| Compound | Symmetry | System | Theory | Remark | Specific surface energy [J/m²] |
|---|---|---|---|---|---|
| Zr2N | P42/mnm | (201) surface | PBEsol | - | 2.43 |
| FeGa35N36(0001) surface | No. 156 | - | r2SCAN | may be polar | 2.69 |
| Ag16Cu8TcP7Se32(001) surface | No. 1 | - | r2SCAN | - | 0.32 |
| SrGa2Sb2(10-11) surface | No. 166 | - | r2SCAN | - | 0.63 |
| Ba3CaSn2O6(0001) surface | No. 164 | - | r2SCAN | may be polar | 1.03 |
| NdMn2Si2(104) surface | No. 139 | - | r2SCAN | - | 1.39 |
| Na2CaSnS4(100) surface | No. 82 | - | r2SCAN | - | 0.53 |
| Hf2CoSi2 | C2/m | (11-2) surface | r2SCAN | - | 2.29 |
| Rh3Cu2Sb(10-12) surface | No. 164 | - | r²SCAN+rVV10 | - | 2.03 |
| W15CoB16(113) surface | No. 5 | spin-paired calculation | r2SCAN | - | 2.40 |
| TlCuTe(10-12) surface | No. 187 | - | r²SCAN+rVV10 | - | 0.45 |
| Ca2PdGe3(0001) surface | No. 191 | - | r2SCAN | - | 1.06 |
| Sr3Au8Sn3 | Pnnm | (010) surface | r2SCAN | - | 0.69 |
| Tl7AgTi8W8O40F8(110) surface | No. 8 | - | r2SCAN | perhaps lowered by a distortion | 1.13 |
| Au2Ga2Sb(20-21) surface | No. 194 | - | r2SCAN | - | 0.64 |
| SrMg5Al2(130) surface | No. 71 | - | r2SCAN | - | 0.80 |